First-principles data

| Crystal | Space group | System | Theory | Remark | Result |
|---|---|---|---|---|---|
| Hf6AlBSb | P-6 | constrained to the Ti6AlBSb lattice | LDA | - | DOS within ~0.2 eV of E_F 0.638 states/eV per atom |
| Hf3ZrO8 | P-42m | - | GLLB-SC | doubtful | direction-averaged hole mass m_h (harmonic mean) 1.576 m0 |